Simulation summary

Task: estimate the PBEsol result for rhombohedral Al1 In1 S6 Zn3 (R3).
Answer: electron effective mass 0.22 m_e

Q: What does HSE06 give for Rb2SrSnPbSe4 (Cm)?
A: The theoretical bandgap is 1.39 eV.

Q: What does r2SCAN give for SrCa3Au4Sb4 (Fmm2)?
A: The formation enthalpy is -0.89 eV atom⁻¹.

Q: What does LDA give for monoclinic calcium disulfide (C2/c)?
A: The cell volume per atom is 20.6 Å³/atom.

Q: What does r2SCAN give for tetragonal Au5 P1 Si1 (P4/mmm)?
A: The formation enthalpy is 0.25 eV atom⁻¹.

Q: What does PBEsol give for orthorhombic Ir3 Mn2 Rh1 Ta2 (Fmmm)?
A: The magnetic moment per atom is 0.48 Bohr magnetons per atom.

Task: estimate the HISS result for orthorhombic ordered Al0.5In0.5Pt (Pmm2) (remark: without LO-TO splitting).
Answer: maximum zone-center phonon frequency (no LO-TO splitting) 312 1/cm

Task: estimate the PBEsol result for trigonal Al2 As3 In4 Sb3 (P3m1) (using the In4Al2P3Sb3 cell parameters).
Answer: minimum optical phonon frequency ω_min at the Γ point (imaginary modes negative) 22.79 1/cm